Computed values

monoclinic Y4CICl4 in #12
functional: r²SCAN+rVV10
mean atomic volume: 25 Å³ per atom

Y3TaPt12 in P4/mmm
functional: DFT (r2SCAN)
Pt–Pt nearest-neighbor distance: 2.76 Å
Ta–Pt nearest-neighbor distance: 2.76 Å
Y–Pt nearest-neighbor distance: 2.86 Å

cubic PrTl3 in #221
functional: DFT (r2SCAN)
avg. Bader vol. (Pr): 23.0 Å³
avg. Bader vol. (Tl): 29.6 Å³

orthorhombic Er3Cu4Sn4 in #71
functional: DFT (r2SCAN)
real part of the relative permittivity at 633 nm: 5.1
imaginary part of the dielectric function at 633 nm: 18